First-principles data

LAK on r2SCAN geometries run on melt-quenched amorphous InGaZnO4 (quench rate 270 K/ps), O atom (bonded to 3 In and 2 Zn at 2.08 to 2.43 Å), pristine structure from quench run 7 (remark: such values missed their lab check; a learned potential made the glass) finished: quadrupole coupling C_Q of ¹⁷O = 1.75 MHz